Computed values

Within r²SCAN+rVV10, the CdCN2(01-12) (R-3m)/SiO2(10-10) (P3221) interface is found to have a shortest interatomic distance across the interface of 1.75 Å.
HfSc/Al2O3 was studied in r2SCAN (remark: a learned potential made the glass; this method failed a lab check: effective work function on HfO₂), where its eWF equals 3.46 eV.
SrMg2As2(10-11) (P-3m1) covered by CuAlSe2(103) (I-42d) was studied in r²SCAN+rVV10 with HSE06 band edges, where its valence-band offset (CuAlSe2 minus SrMg2As2) equals -1.41 eV and its conduction-band offset (CuAlSe2 minus SrMg2As2) equals -0.961 eV.
Within r²SCAN+rVV10 with HSE06 band edges, RbSmO2(10-14) (R-3m) covered by AlP(110) (F-43m) (remark: 4f levels left out) is found to have a valence-band offset (AlP minus RbSmO2) of 1.84 eV and a conduction-band offset (AlP minus RbSmO2) of -0.782 eV.
Within r²SCAN+rVV10, Cmcm Pd3Te2(010) on R3m NiS(11-20) is found to have an ideal work of separation (W_sep) of 1.21 J/m2 and a shortest interatomic distance across the interface of 2.33 Å.
Within r²SCAN+rVV10 with HSE06 band edges, WN(0001) (P-6m2) on top of Ba2ZrS4(001) (I4/mmm) (remark: this method failed a lab check: a barrier's change between two metals on one substrate) is found to have an n-type barrier height of -1.37 eV and a p-type barrier height of 2.74 eV.
Within r²SCAN+rVV10, the Na(110) (Im-3m)/CrB4(001) (Pnnm) interface is found to have an ideal work of separation (W_sep) of 1.64 J/m2, a shortest interatomic distance across the interface of 2.71 Å and a V_CPD of -1.95 eV.
InN(10-10) (P63mc) covered by ScAlN2(100) (Pmc21) [wurtzite (11-20)] was studied in r²SCAN+rVV10 with HSE06 band edges, where its valence-band offset (ScAlN2 minus InN) equals -0.562 eV and its conduction-band offset (ScAlN2 minus InN) equals 2.96 eV.
Within r²SCAN+rVV10, the ZrAl3(001) (I4/mmm)/Sr3Ti2O7(001) (I4/mmm) interface (remark: this method failed a lab check: work of separation) is found to have an ideal work of separation (W_sep) of 2.03 J/m2.
Within r²SCAN+rVV10, ZrSi2 in Cmcm, No. 63 (partner: Al(111), face: (0 2 1)) is found to have a r2SCAN+rVV10 work of adhesion W_ad with Al(111) of 2.04 J/m2, a r2SCAN+rVV10 wetting ratio with Al(111) of 0.93 and an interface energy with Al(111) (r2SCAN+rVV10) of 0.73 J/m2.
Within r²SCAN+rVV10, CrNi2S4 in Imma, No. 74 (remark: the crystal is unstable) is found to have an energy released on reaction with solid magnesium of 3.20 eV per Mg atom.
the KAlF4(001) (P4/mbm)/BiGaO3(100) (Pcca) interface was studied in r²SCAN+rVV10, where its ideal work of separation (W_sep) equals 0.455 J/m2, its shortest interatomic distance across the interface equals 2.54 Å and its interfacial dipole equals -1.10 eV.